Compound  Space group  System  Theory  Remark  Result
amorphous indium gallium zinc oxide with an atomic ratio of In:Ga:Zn = 1:3:6  -  O atom (neighbours Ga at 1.84 Å (which has 4 O), Zn at 1.89 Å (3 O), In at 2.06 Å (5 O); 2.56 Å from the defect) at an O vacancy (charge +2; the missing O was bonded to 1 In and 3 Zn; nearest metals Zn at 2.2 Å, In at 2.4 Å, Zn at 2.8 Å, Ga at 3.0 Å and Zn at 3.0 Å)  r2SCAN with half a core hole  such values missed their lab check; a learned potential made the glass  O K-edge XANES onset shift (same atom, with defect minus without) 0.24 eV; O K-edge absorption centroid shift relative to the same atom without the defect -0.24 eV
amorphous Al2O3 film surface with an areal OH density of 7.2/nm²  -  reaction O-H* + MoO2Cl2 → O-MoO2Cl* + HCl at a full inhibitor layer of iodoethane (bound by EtI + H* → C2H5* + HI; 4.5 per nm²), 1.11 nm² supercell  optB88-vdW//r2SCAN+rVV10  not checked against measurements; one patch of a glass that a learned potential made; the separated products may be too high; the slab has a lower form  ΔEr for non-interacting reactants going to non-interacting products -0.48 eV
the reaction Ti(NH)I* → Ti(NH)* + I* on N/Ti-terminated TiN(100)  -  -  harmonic transition-state theory on RPBE//rev-vdW-DF2  -  log10 k_fwd (s⁻¹) at 200 °C -1.6; log10 k_fwd (s⁻¹) at 300 °C 0.9; log10 k_fwd (s⁻¹) at 400 °C 2.6; log₁₀(k_−1/s⁻¹), reverse step, per site with θ = 1 for each reacting adsorbate, T = 300 °C 11.5
stepped Si(001)-(2×1) with rebonded SB steps, H-terminated except at the reaction site  -  reaction Ge2H6(g) → GeH3* + GeH3* (dissociative adsorption) at two neighbouring rebonded atoms at a step's foot (bare Ge and bare Ge), 4.73 nm² surface cell  transition-state theory on RPBE//r2SCAN+rVV10  r2SCAN+rVV10 missed its lab check on barriers  log10 of the rate in s⁻¹ per unoccupied site for gas-phase reactant at 1 Torr crossing the barrier at 400 °C -4.1; log10 of the rate in s⁻¹ per unoccupied site for gas-phase reactant at 1 Torr crossing the barrier at 600 °C -2.8; log10 of the rate in s⁻¹ per unoccupied site for gas-phase reactant at 1 Torr crossing the barrier at 800 °C -1.9; log10 of the rate in s⁻¹ per unoccupied site for gas-phase reactant at 1 Torr crossing the barrier at 1000 °C -1.3
gaseous Ti(hmds)(OMe)3  -  hmds: bis(trimethylsilyl)amido  PBE0-D3(BJ)  -  Ti-N internuclear separation (center-ligand) 1.912 Å; shortest centre–ligand Ti–O bond length 1.780 Å; maximum centre–ligand Ti–O bond distance 1.804 Å; IAO charge on the central Ti 1.47 e; QTAIM atomic charge q(Ti) at the central atom 2.28 e
the aqueous cleavage of the Si-C bond of SiF3-CH3 (a cluster model of a low-k organosilicate) by HF  -  6 further explicit waters, etchant at 1 mol/L, associative path  r2SCAN-D4/SMD//B3LYP-D4  this method missed its lab check  free energy of activation ΔG_act (25 °C, max. rise from reactants or any prior minimum) 128.7 kJ/mol; log10 of the pseudo-first-order Eyring rate constant per bond in s⁻¹ at 25 °C and 1 mol/L etchant -9.8
AlN(0001) with a 3:4 ratio of adsorbed F to top-layer Al  -  surface Al atom (bonded to F and 3 N; 1.7 Å below the adsorbate-free surface's top heavy atom; one of 4 alike) beside reacted SiCl4 (split into Cl3Si (on F) and Cl (on Al)), surface coverage 1.00 nm⁻²  r2SCAN on r2SCAN+rVV10 geometries  the slab has an unscreened polarization field; other products may be lower  ground-state Bader charge of Al 2.43 e; net Bader charge of the core-ionized aluminum atom, core-hole charge included 2.78 e; initial-state ΔBE(Al 2p3/2) range across like atoms (max − min) 0.30 eV
wurtzite Al0.83Sc0.17N with 2.08% La on the cation sublattice  -  no applied stress, one quasirandom Al39Sc8LaN48 supercell, single-domain homogeneous reversal by way of the h-BN-type structure  DFT (PBEsol)  the same calculation in r2SCAN+rVV10 missed its lab check; real films switch at far lower fields  intrinsic coercive field from the maximum slope of the switching path, forward 17.8 MV/cm; intrinsic switching field from the maximum slope of the energy path, backward 18.2 MV/cm
bare GaSb(110)  -  reaction In (adatom) + Ga (top layer) → In (top layer) + Ga (adatom) (an adatom's exchange into the top layer), 1.58 nm² surface cell  transition-state theory on rev-vdW-DF2//r2SCAN+rVV10  not checked against measurements  log₁₀ of the first-order rate constant for barrier crossing at 400 °C, in s⁻¹ 6.6; log₁₀ of the first-order rate constant for barrier crossing at 550 °C, in s⁻¹ 7.7; log₁₀ of the first-order rate constant for barrier crossing at 700 °C, in s⁻¹ 8.5
the gas-phase dissociation GaFBr → GaF + Br  -  -  ωB97M-V//ωB97X-D3(BJ)  not checked against measurements  0 K bond dissociation energy 1.20 eV
polar Pca2₁ phase of ZrO2 with 6.25 cat.% Ce  -  lattice-matched to the polar phase's (001) plane under -1% biaxial strain, own minimum-energy orientation, cation disorder from a single Zr30Ce2O64 SQS  DFT-LDA  not checked against measurements  short lattice constant of the pseudocubic cell 4.993 Å; intermediate pseudo-cubic cell parameter 5.097 Å; pseudocubic long-axis length 5.177 Å
the gas-phase reaction CH2CCHC(CH2)OH → CH2CCHCCH + H2O  -  -  PBE0-D3(BJ)  the same calculation in ωB97M-V missed its lab check on main-group barriers  ΔH‡ at 298 K for one step 283.1 kJ/mol; entropy of activation at 298 K and 1 bar for a single step -4 J/(mol K)
Mo (110), bare  -  reaction HfCl4 → HfCl3* + Cl* at a full inhibitor layer of 3-hexyne (bound by hexyne → C6H9* + ½ H2; 3.3 per nm²), less one molecule per cell,, 1.54 nm² supercell  r2SCAN+rVV10  -  dTS(Hf–Cl), reacting atoms 2.97 Å; dTS(Hf–Mo), reacting atoms 3.31 Å; dTS(Cl–Mo), reacting atoms 3.18 Å
Σ9 (114)[1-10] symmetrical tilt grain boundary of face-centred cubic Au  -  -  RPBE  the same calculation in r2SCAN missed its lab check; a lower structure may exist; may depend on the cell's size  excess energy of the grain boundary per unit area 0.230 J m⁻²
bare monoclinic HfO2(001)  -  C atom (in C2H6Al; bonded to 3 H and Al, and to Hf of the surface) of reacted AlMe3 (split into C2H6Al (on Hf and O) and CH3 (on Hf)), coverage 0.95 per nm²  HSE06 ΔSCF on r2SCAN+rVV10 geometries  its lab check passed, but had no case like this; the surface is metastable, as it has a lower form; other products may be lower  C 1s binding energy (referenced to the vacuum level of the adsorbate-free surface, calibrated to one measured line) 289.12 eV
GaP  F-43m  coherent twin boundary on (111), a rotation twin, with 2×10²⁰ free holes per cm³  r2SCAN meta-GGA  -  excess volume per unit fault area, ΔV/A 0.02 Å